Computed values

Task: estimate the r²SCAN result for the (10-10) surface of AuPd2InSn2 [P-3m1] (11.9 Å film).
Answer: work function Φ 4.43 eV